{"formula": "V2TaIr", "sg": "P42/mmc", "xc": "PET-MAD-S 1.6 (machine-learned potential)", "lowest optical phonon at the zone centre (negative if imaginary) [cm⁻¹]": 107.1}